Simulation summary

r2SCAN+rVV10 run on zirconium dihydride (112) on a GeAsSe(001) substrate, coincidence cell 2 finished: shortest distance across = 2.40 Å, interface dipole = -1.74 eV
r2SCAN+rVV10 run on P-3m1 CaCd2As2(0001) on P63mc CdSe(0001)B, fit 2 finished: shortest distance across = 2.62 Å
r2SCAN+rVV10 run on Pnma Cr3C2(001) on P43212 SiO2(001) finished: shortest distance across = 1.95 Å
r2SCAN+rVV10 run on Fm-3m Ag(100) on Immm K2PtS2(011) finished: shortest distance across = 2.72 Å, interface dipole = 2.10 eV
r2SCAN+rVV10 run on P4/mmm TiAl(110) on I4/m CsAgO(110) finished: shortest distance across = 1.71 Å, interface dipole = 2.57 eV
r2SCAN+rVV10 run on hexagonal yttrium disilicide (10-10) on an AlInAs2(100) [zincblende (110)] substrate finished: shortest distance across = 2.39 Å, interface dipole = 0.206 eV
r2SCAN+rVV10 run on CuAu3(100) on a copper tungsten sulfide (001) substrate finished: shortest distance across = 2.31 Å, interface dipole = 0.433 eV
r2SCAN+rVV10 run on Ta3B2(110) on a tetraindium tritelluride (010) substrate finished: shortest distance across = 2.69 Å, interface dipole = 0.374 eV
r2SCAN+rVV10 run on aluminum nitride (0001)A on a hexagonal molybdenum ditelluride (0001) substrate finished: shortest distance across = 3.11 Å
r2SCAN+rVV10 run on platinum(110) on a lanthanum ferrite (100) substrate finished: shortest distance across = 1.97 Å, interface dipole = 0.439 eV
r2SCAN+rVV10 run on TbHg(111) on an OsAs2(010) substrate finished: shortest distance across = 2.70 Å, interface dipole = -2.10 eV
r2SCAN+rVV10 run on HfSiS(001) on a zinc metatitanate (10-14) substrate finished: shortest distance across = 2.20 Å, interface dipole = 0.210 eV